Computed values

GeO2 on Ge(001), Ge atom (bonded to 3 O at 1.75 to 1.76 Å and 1 Ge at 2.47 Å; 1.4 Å from the defect's centre; 1.0 Å into the amorphous GeO2 from the interface) at an O vacancy (charge 0; 0.1 Å into the amorphous GeO2 from the interface) in a stack by HSE06 ΔSCF (remark: atoms' shifts narrowly missed their lab check; one small model of the interface; includes this model's interface dipole) -> Ge 2p core-level binding-energy shift ΔE$_B$ from the average peak position inside the pristine germanium 1.35 eV
SiO$_2$ on fully relaxed (001) Si$_{0.75}$Ge$_{0.25}$, Ge atom (bonded to 3 Si at 2.38 to 2.48 Å; 0.0 Å from the defect's centre; 0.4 Å into the Si0.75Ge0.25 from the interface) at a Ge dangling bond (backed by three Si) (charge -1; 0.4 Å into the Si0.75Ge0.25 from the interface) in a stack by r2SCAN ΔSCF on HSE06 geometries (remark: atoms' shifts narrowly missed their lab check; one small model of the interface; the alloy is an ordered stand-in) -> Ge 2p core-level shift relative to the mean binding energy inside defect-free Si$_{0.75}$Ge$_{0.25}$ -1.30 eV
monoclinic O$_2$Zr, Nb$_{Zr}$–Ge$_{Zr}$, charge -1, atom: Ge with 3 O at 1.94 to 2.03 Å, part of the defect by HSE06 ΔSCF on r2SCAN geometries (remark: such values missed their lab check) -> ΔE$_B$(Ge 2p) relative to Ge_Zr (q = 0) -2.10 eV
tetragonal GeO$_2$, Cd$_{Ge}$ defect, charge -2, atom: Ge with 6 O at 1.80 to 1.94 Å, 2.9 Å from the defect by r2SCAN ΔSCF (remark: such values missed their lab check) -> Ge 2p XPS chemical shift relative to the defect-free host -0.96 eV, initial-state contribution to the Ge 2p core-level shift relative to the perfect crystal -0.99 eV, final-state term of the Ge 2p CLS (referenced to the defect-free bulk) 0.03 eV
Si$_{0.75}$Ge$_{0.25}$(001) channel strained to Si with HfO$_2$/SiO$_2$ as gate dielectric, Ge atom (bonded to 3 Si at 2.41 to 2.44 Å; 2.0 Å from the defect's centre; 7.5 Å into the Si0.75Ge0.25 from the Si0.75Ge0.25/SiO2 interface at the channel's lower face) at a Si vacancy (charge -2; 7.3 Å into the Si0.75Ge0.25 from the Si0.75Ge0.25/SiO2 interface at the channel's upper face) in a stack by r2SCAN ΔSCF on HSE06 geometries (remark: atoms' shifts narrowly missed their lab check; one small model of the interface; the alloy is an ordered stand-in; an unsure alignment; not converged with the cell's size) -> Ge 2p core-level shift relative to the mean binding energy inside defect-free Si$_{0.75}$Ge$_{0.25}$ -1.33 eV
pseudomorphic Si$_{0.5}$Ge$_{0.5}$/Si(001), Ge atom (bonded to 3 Si at 2.40 to 2.49 Å; 2.1 Å from the defect's centre; 7.8 Å into the Si0.5Ge0.5 from the other interface) at a Si vacancy (charge -1; spin moment 1 μB; 7.7 Å into the Si0.5Ge0.5 from the interface) in a stack by HSE06 ΔSCF (remark: atoms' shifts narrowly missed their lab check; one small model of the interface; the mean of any spin-split line) -> Ge 2p core-level shift relative to the mean binding energy inside defect-free Si$_{0.5}$Ge$_{0.5}$ -0.85 eV
hexagonal La$_2$O$_3$ (P$\bar{3}$m1), Ge$_{La}$–Ge$_{La}$, charge -2, on the O site with 4 La at 2.37 to 2.45 Å, atom: Ge with 3 O at 1.83 to 2.10 Å, part of the defect by HSE06 ΔSCF on r2SCAN geometries (remark: such values missed their lab check) -> ΔE$_B$(Ge 2p) relative to Ge_La (q = +1) -1.55 eV